Computed values

α-lithium nitride by GGA-PBE (remark: without LO-TO splitting) => highest-frequency Γ mode without LO–TO splitting 671 1/cm
Li<sub>2</sub>CrTe<sub>2</sub> [P-4m2] by PET-OMat-S (machine-learned potential) (remark: without LO-TO splitting) => highest-frequency Γ mode without LO–TO splitting 334 1/cm